Calculated properties

PBE0-D3(BJ)/SMD//B3LYP-D4 run on aqueous cleavage of the Si-O bond of Si(CH2SiH3)(OH)2-OSiH3 (a cluster model of a low-k film or a silane's monolayer) by acid hydrolysis with H3O⁺, 3 additional explicit water molecules, 1 M etchant, direct pathway without an adduct, not the lowest path found (remark: this method missed its lab check; probably too high, as the hydronium must stay beside the bond) finished: activation free energy at 25 °C (largest rise from the reactants or any earlier minimum) = 97.8 kJ/mol
PBE0-D3(BJ)/SMD//B3LYP-D4 run on aqueous cleavage of the Si-N bond of Si(OH)3-NH2 (a cluster model of silicon nitride) by water (helped by acetic acid), 3 extra explicit H2O, [etchant] = 1 M, associative alternative to the lowest pathway found (remark: this method missed its lab check; ωB97M-V's Si-N barriers are far below those from measured etch rates) finished: activation free energy at 25 °C (largest rise from the reactants or any earlier minimum) = 23.6 kJ/mol
DLPNO-CCSD(T)/CBS//B3LYP-D4 plus ωB97M-V/SMD solvation run on the aqueous cleavage of the Si-Si bond of SiH(SiH3)(OH)-SiH3 (a cluster model of silicon) by water, 3 further explicit waters, in pure water, associative path (remark: this method missed its lab check) finished: activation free energy at 25 °C (largest rise from the reactants or any earlier minimum) = 114.3 kJ/mol, log10 of the Eyring rate constant per bond (s⁻¹) in pure water at 25 °C = -7.2
PBE0-D3(BJ)/SMD//B3LYP-D4 run on Ge-Si bond oxidation in an aqueous medium with HO2⁻ as the oxidant (SiGe represented by a Ge(SiH3)2(OH)-SiH3 cluster), with 3 extra water molecules treated explicitly, 1 mol L⁻¹ etchant, oxidation via a multistep mechanism (remark: this method missed its lab check; ωB97M-V's barriers for Ge and SiGe are far above those from measured etch rates) finished: activation free energy at 25 °C (largest rise from the reactants or any earlier minimum) = 35.5 kJ/mol, log₁₀(k_TST/s⁻¹) per bond (25 °C, [etchant] = 1 M) = 6.6